Calculated properties

When Ho2O2S in P-3m1 is calculated with r2SCAN, the electric field gradient V_zz at O is -1.63 ×10²¹ V/m², the η of the EFG at O is 0.00, the absolute value of eQV_zz/h at the oxygen nucleus is 1.01 MHz, the highest nuclear quadrupole resonance frequency of oxygen is 0.302 MHz, the electric field gradient V_zz at S is 1.72 ×10²¹ V/m² and the η of the EFG at S is 0.00.
When cubic RuIr3 in Pm-3m, No. 221 is calculated with r2SCAN, the mean atomic volume is 14.0 Å³/atom.
We ran r²SCAN+rVV10 on monoclinic K3InNp2S6 in C2/m, No. 12 and found that its avg. Bader vol. (K) is 20.9 Å^3, its avg. Bader vol. (In) is 16.1 Å^3, its avg. Bader vol. (Np) is 21.3 Å^3 and its avg. Bader vol. (S) is 32.0 Å^3.
We ran r²SCAN+rVV10 on triclinic C15H9F5N2O in P-1, No. 2 and found that its mean atomic volume is 9.7 Å³/atom.
When tetragonal CrRuZn2 in P4mm, No. 99 is calculated with r2SCAN, the mean atomic volume is 13.5 Å³/atom.
When orthorhombic RbSrPdF6 in Imma, No. 74 is calculated with r2SCAN, the electron m* (∥ b) is 2.6 m_e, the electron effective mass along the c axis is 3.7 m_e and the effective mass of electrons along the crystallographic a axis is 6.4 m_e.
We ran r2SCAN on VNiRu2 in P4/mmm (remark: metallic, and in good metals electrons carry most of the heat) and found that its K/G is 2.07, its P-wave velocity V_P is 6.71 km/s, its transverse elastic wave velocity v_t is 3.64 km/s, its average speed of sound is 4.06 km/s, its Debye temperature θ_D is 519 K and its minimum phonon thermal conductivity is 1.4 W/(m K).
We ran r2SCAN on monoclinic Na3Ce2PuS6 in C2/m, No. 12 and found that its E above hull is 0.0 meV atom⁻¹, its cohesive energy E_c is 4.72 eV atom⁻¹, its D_calc is 4.43 g/cm³ and its DFT+SOC formation energy is -2.034 eV atom⁻¹.
When monoclinic Ca3Y2Sb3O14 in C2/m, No. 12 is calculated with r2SCAN, the elastic constant C46 is 13.3 GPa.
When La2MgPt4Zn3 in P-4m2 is calculated with r2SCAN, the electric field gradient V_zz at La is 2.30 ×10²¹ V/m², the η of the EFG at La is 0.41, the absolute value of eQV_zz/h at the lanthanum nucleus is 11.4 MHz, the highest nuclear quadrupole resonance frequency of lanthanum is 2.41 MHz, the electric field gradient V_zz at Mg is -0.13 ×10²¹ V/m² and the η of the EFG at Mg is 0.00.
We ran r2SCAN on orthorhombic Na5PS4Cl2 in Amm2, No. 38 and found that its mean atomic volume is 23.9 Å³/atom.
We ran r2SCAN on rhombohedral HfTi2C in R-3m, No. 166 and found that its minimum Ti–C interatomic distance is 2.13 Å and its Hf–Hf nearest-neighbor distance is 3.07 Å.